CaIrGaAl (001) in C2/m, monoclinic, 21.3 Å film | DFT-HSE06 | density of states within about 0.2 eV of the Fermi level: 0.427 states/eV per atom
Sr4BiTe2Br in I4/mmm, (100) surface, 9.9 Å film | AM05 (remark: doubtful: it includes the strain energy of another functional's geometry) | surface energy: 0.34 J/m2
Ga4TeS3 in P3m1, neutral Ga vacancy (site 1 of 4), 32-atom cell | r²SCAN+D3(BJ) (remark: doubtful: the moment doesn't fit the electron count, so bands are partly filled on this k-mesh) | net spin moment of the cell: 0.750 μB | largest spin moment on one atom: 0.060 μB
Ga5Al2N7 in Imm2 | DFT-HSE06 | calculated widest gap near the Fermi level: 3.463 eV | calculated gap between filled and empty levels: 3.463 eV
V2O5 in C2/m, monoclinic, N(O) (3-fold site), 1 in 20 | DFT-r2SCAN | net spin moment of the cell: 1 μB | largest spin moment on one atom: 0.689 μB
Mo6Ni7 (10-11) in R-3m, rhombohedral, 8.0 Å film | HSEsol | calculated band gap: 0.00 eV
CsHgBiF6 (11-20) in P312, trigonal, 12.5 Å film | DFT-PBEsol | ionization energy: 6.66 eV
BaZrGeO5 in C2/c, monoclinic, Sb(Ge), 1 in 4 | DFT-r2SCAN | substitution energy: 2.81 eV